Computed values

We ran r²SCAN+rVV10 on CsSnI2Br (space group No. 47) (started as P21/m) (remark: doubtful: it includes the strain energy of another functional's geometry) and found that its total energy with respect to the Pmmm structure is 0.030 meV per atom.
We ran DFT-HSE06 on Hf2ZnAl (space group Amm2) (remark: doubtful: it includes the strain energy of another functional's geometry) and found that its total energy with respect to the Pmmm structure is -75.61 meV per atom.
We ran vdW-DF2 on KAgO2 (space group No. 63) (remark: doubtful: it relaxed to a cell whose proportions differ from the given one's by over 8%) and found that its total energy with respect to the Pmmm structure is 12.25 meV per atom.